{"compound": "Ba4BiSe2", "space_group": "I41/amd", "system": "P substituting for Se, 1 in 8", "method": "vdW-DF2", "remark": "doubtful: it includes the strain energy of another functional's geometry", "substitution energy [eV]": 0.93}
{"compound": "ordered In0.75Ga0.25P", "space_group": "R3m", "system": "Sb-on-P substitution (Sb(P)) (site 4 of 8), 1 in 24", "method": "hybrid DFT (HSE06)", "substitution energy [eV]": 0.75}
{"compound": "SrIn6Ga2", "space_group": "P4/mmm", "system": "Pb-on-Ga substitution (Pb(Ga)), 1 in 8", "method": "hybrid DFT (HSE06)", "substitution energy [eV]": 0.40}
{"compound": "Ta2Co", "space_group": "I4/mcm", "system": "Hf-on-Ta substitution (Hf(Ta)), 1 in 16", "method": "DFT (PBEsol)", "substitution energy [eV]": 0.11}
{"compound": "Heusler MnFe2Al", "system": "Ni-on-Mn substitution (Ni(Mn)), 1 in 8", "method": "DFT (PBEsol)", "remark": "not the ground state", "substitution energy [eV]": 0.72}
{"compound": "Mn2FeSi", "space_group": "I4/mmm", "system": "As-on-Si substitution (As(Si)), 1 in 8", "method": "DFT (PBEsol)", "remark": "doubtful", "substitution energy [eV]": 1.04}
{"compound": "Ga6P5Sb", "space_group": "Cm", "system": "Cd-on-Ga substitution (Cd(Ga)) (site 1 of 4), 1 in 18", "method": "PET-OMat-S (machine-learned potential)", "substitution energy [eV]": 0.67}
{"compound": "Y2Ir3Zn", "space_group": "R-3m", "system": "Rh-on-Ir substitution (Rh(Ir)), 1 in 12", "method": "DFT (PBEsol)", "substitution energy [eV]": -0.06}
{"compound": "4H-germanium", "space_group": "P63/mmc", "system": "substitutional Li atom (Li(Ge)) (site 1 of 2), 1 in 32", "method": "rev-vdW-DF2", "remark": "doubtful: it includes the strain energy of another functional's geometry", "substitution energy [eV]": 1.03}
{"compound": "nickel germanide", "space_group": "P4/nmm", "system": "Fe-on-Ni substitution (Fe(Ni)), 1 in 16", "method": "r2SCAN+rVV10", "remark": "doubtful: it includes the strain energy of another functional's geometry", "substitution energy [eV]": 0.82}
{"compound": "Ca2RuRh3Si4", "space_group": "P-4m2", "system": "Ir-on-Rh substitution (Ir(Rh)) (site 2 of 3), 1 in 12", "method": "DFT (r2SCAN)", "substitution energy [eV]": 0.03}
{"compound": "Sc4PdAu2Ga", "space_group": "R-3m", "system": "Zn-on-Ga substitution (Zn(Ga)), 1 in 4", "method": "OFR2", "remark": "doubtful: it includes the strain energy of another functional's geometry", "substitution energy [eV]": 0.40}